Simulation summary

TlAgF₄ (thallium silver fluoride) (space group R3̄m); HSEsol; formation energy: -1.61 eV/atom
La₂Nb₆W₃Te₃O₃₆ (space group P3̄m1); r2SCAN; formation energy: -2.34 eV/atom